First-principles data

Na6Si2O7 (space group P1) by a learned potential, on a structure that the potential relaxed and DFT didn't -> MLIP-relaxed volume (no DFT relaxation) 12.74 A^3/atom, E_f (MLIP energy and geometry, not DFT-relaxed) -2.464 eV atom⁻¹, ΔE_MLIP vs. competing phases (MLIP-relaxed, not DFT-relaxed) 35 meV atom⁻¹ [experimental value: Na6Si2O7 (phase not stated): formation enthalpy = -3583 kJ/mol (298 K)]
Cs3Cu2(ClO4)Cl6 (space group Cm) by r2SCAN -> density ρ 3.31 g/cm^3, energy above the convex hull of competing phases 54 meV atom⁻¹, atomisation energy per atom 3.02 eV atom⁻¹
Rb3NiCl5 (space group P6_3/mcm) by r²SCAN+U -> formation energy per atom -1.8 eV atom⁻¹
KLa2NbO6 (space group C2/m) by r2SCAN -> V/N 16 A^3/atom
V(BF4)F (space group I-4) by r²SCAN+U -> V/N 12 A^3/atom
SnTa2O6 (space group C2/c) by r2SCAN -> density ρ 8.20 g/cm^3, energy above the convex hull of competing phases -28 meV atom⁻¹, atomisation energy per atom 6.77 eV atom⁻¹
LiSc2Mg3Pt2 (space group P-4m2) by r2SCAN -> V/N 18 A^3/atom
BaSr3SiI4 (space group C2/m) by r2SCAN -> magnetization M 0.0 μ_B/atom
Ti2VMnOs4 (space group I4/mmm) by r2SCAN -> G 150 GPa, Young's modulus of elasticity 379 GPa
dolomite-type barium titanium borate by r2SCAN -> bulk modulus B0 106 GPa
SrHgCdF6 (space group P-62c) by HSE06 -> calculated band gap Eg 4.4 eV
EuCdPH (space group R-3m) by r2SCAN -> density ρ 6.05 g/cm^3, energy above the convex hull of competing phases 33 meV atom⁻¹, atomisation energy per atom 2.94 eV atom⁻¹, N(EF) 0.21 per eV per atom
Li2ZnAl (space group F-43m) by PBE -> magnetization M 0.0 μ_B/atom
Zn2(OH)4·5H2O (space group C2) by r²SCAN+rVV10 -> V/N 8 A^3/atom
Ca3La2Ag5 (space group R-3m) by r2SCAN -> density ρ 5.96 g/cm^3, energy above the convex hull of competing phases 8 meV atom⁻¹, atomisation energy per atom 3.14 eV atom⁻¹, N(EF) 0.68 per eV per atom
CoPd2Hg (space group I4/mmm), double counting: fixed, kelvin: 600 by PBEsol+DMFT at 600 K with a fixed double counting, paramagnetic -> DMFT bandgap Eg in the PM phase 0.0 eV, largest screened local moment along one axis from paramagnetic DMFT 1.9 μB, largest equal-time local moment ⟨m_z²⟩^(1/2) from dynamical mean-field theory (DMFT) 1.97 μB
Fe3NiAs4 (space group Pmc2_1) by r2SCAN -> density ρ 7.77 g/cm^3, energy above the convex hull of competing phases 34 meV atom⁻¹, atomisation energy per atom 3.90 eV atom⁻¹, N(EF) 0.22 per eV per atom
Gd5Pd2Bi (space group I4/mcm) by r2SCAN -> highest magnetic moment on any atom 7.39 μB, saturation magnetization 2.13 T, modulus of the electron spin polarization P(EF) 40 %, energy of the lowest non-ferromagnetic order relative to the ferromagnetic state 22 meV per magnetic atom
GdOsB2 (space group Pnma) by PBE -> V/N 13 A^3/atom
Sc2Cl3 (space group Pbam) by r2SCAN -> V/N 28 A^3/atom
ZnPd2O4 (space group I4_1/amd) by r2SCAN -> highest magnetic moment on any atom 0.52 μB, saturation magnetization 0.00 T, energy of the lowest non-ferromagnetic order relative to the ferromagnetic state -8 meV per magnetic atom
(H3O)Cs3(SO4)2·H2O (space group P1) by r2SCAN -> formation energy per atom -1.6 eV atom⁻¹
Tl5AsS4 (space group Cmc2_1) by PBEsol -> calculated minimum vertical gap between the valence and conduction bands 0.58 eV
TaWN (space group P4/nmm) by r2SCAN -> G 191 GPa, Young's modulus of elasticity 484 GPa